Task: estimate the DFT-PBEsol result for the band of the symmetric C-H stretch of CH3 bonded to Al (one mode per cell) at the reacting site after the step O-SiMe3* + AlMe2(OiPr) → O-AlMe(OiPr)* + SiMe4 (earlier: SiMe3(NMe2) binds at O-H and loses NMe2 as HNMe2) on α-cristobalite SiO2(101) slab bearing 4.9 single silanols (≡Si-OH) per square nanometer of surface (1.6 nm² cell) (remark: not checked against measurements; the product may have lower forms; rough, from few k-points).
Answer: in-plane infrared intensity I_x + I_y per cell 0.9 km/mol